Simulation summary

Task: estimate the MS1 result for TaCoAl2 (space group P4/mmm).
Answer: density of states within about 0.4 eV of the Fermi level 0.429 states/eV per atom

Q: What does HSE06 give for Cu2MnSiSe4 (space group I-42m)?
A: The calculated widest gap near the Fermi level is 1.843 eV, the calculated gap between filled and empty levels is 1.843 eV and the largest spin moment on one atom is 4.478 μB.

Q: What does PBEsol+U give for the (110) surface of LiTiSi2O6 (space group C2/c) (12.6 Å film)?
A: The largest spin moment on one atom is 0.938 μB.

Task: estimate the r2SCAN result for the Sc_Ti defect in tetragonal strontium titanium oxide (sublattice concentration 1/8).
Answer: lattice constant a 5.563 Å, lattice constant c 7.889 Å, mean distance from the doped site to its 6 nearest neighbours 2.058 Å and change in volume per atom 1.934 %

Task: estimate the SevenNet-l3i5 (machine-learned potential) result for Fe substituting for Pd in PdTe2 (space group P-3m1) (1 in 9).
Answer: substitution energy 0.61 eV

Q: What does vdW-DF3-opt2 give for Bi2Ti2O7 (space group C2/m)?
A: The calculated smallest direct gap is 2.714 eV.
When Bi2Ti2O7 (pyrochlore, Fd-3m) is measured, the band gap is 2.8 eV (approximate).

Q: What does HSE06 give for Tl substituting for In in Hf2Au2In (space group P42/mnm) (1 in 8)?
A: The density of states within about 0.4 eV of the Fermi level is 0.410 states/eV per atom.

Task: estimate the PBEsol+DMFT result for the Br_O defect (site 5 of 5) in barium titanium oxide (space group C2221) (sublattice concentration 1/18) (remark: doubtful: the result may have an error that comes from the set-up or the analysis).
Answer: largest lasting moment of a d shell in the paramagnet 0.096 μB and largest instantaneous moment of a d shell 1.153 μB

Q: What does PBEsol give for a neutral Al vacancy in Sm3AlC (space group Pm-3m) (40-atom cell, from the pure elements)?
A: The defect formation energy is 1.17 eV.

Task: estimate the PBEsol+D3 result for the P_O defect in Sr2Bi2O2S3 (space group C2/m) (sublattice concentration 1/6).
Answer: net spin moment of the cell 1 μB and largest spin moment on one atom 0.613 μB

Q: What does HSE06 give for In3Ga5As7Sb (space group P1)?
A: The calculated gap between filled and empty levels is 0.198 eV.

Task: estimate the rVV10 result for W2Se3Te (space group P2/m).
Answer: volume 22.7 Å³ per atom

Q: What does GW (G0W0 from r2SCAN) give for ScAlTa2O8 (space group P2/m)?
A: The calculated widest gap near the Fermi level is 4.046 eV and the calculated gap between filled and empty levels is 4.046 eV.

Task: estimate the r2SCAN result for a neutral S vacancy in La4Te3S (space group R-3m) (32-atom cell).
Answer: density of states within about 0.4 eV of the Fermi level 0.658 states/eV per atom

Q: What does r2SCAN+SOC give for Ti substituting for Zr in ZrCu2Ga (space group P63/mmc) (1 in 8)?
A: The density of states within about 0.4 eV of the Fermi level is 0.414 states/eV per atom.

Task: estimate the SevenNet-l3i5 (machine-learned potential) result for the neutral Si_C defect (site 2 of 2) in GeSi11C2 (space group Cm) (28 atoms per supercell, pure elements as reference).
Answer: defect formation energy -0.36 eV

Q: What does r2SCANh give for MgPbSn4Se6 (space group P2/m) (remark: doubtful)?
A: The calculated gap between filled and empty levels is 0.129 eV.

Q: What does r2SCAN give for a neutral C interstitial in BaPd2P (space group I41/amd) (32-atom cell, from the pure elements)?
A: The defect formation energy is 2.16 eV.

Q: What does SevenNet-l3i5 (machine-learned potential) give for the Ti_Sn defect in Zn2SnSe4 (space group I-42m) (sublattice concentration 1/5)?
A: The substitution energy is -1.64 eV.

Q: What does PBEsol give for BaAg2VS4(010) (space group I222) (3.5 Å slab)?
A: The mean distance to the nearest neighbour is 2.365 Å, the distance between the film's outermost nuclei is 2.436 Å and the shortest distance between two atoms is 2.228 Å.

Task: estimate the HISS+SOC result for yttrium fluoroselenide(10-10) (space group P63/mmc) (3.5 Å slab).
Answer: calculated smallest direct gap 3.400 eV

Task: estimate the LDA result for FePd3Cu(100) (space group Cmcm) (3.9 Å slab).
Answer: work function 5.18 eV

Task: estimate the HSE06 result for Hf2TiC2(001) (space group C2/m) (5.9 Å slab).
Answer: density of states within about 0.2 eV of the Fermi level 0.329 states/eV per atom

Task: estimate the HSE06 result for the Cu_Ru defect in V5RuGe2 (space group P-4m2) (sublattice concentration 1/4).
Answer: density of states within about 0.4 eV of the Fermi level 0.447 states/eV per atom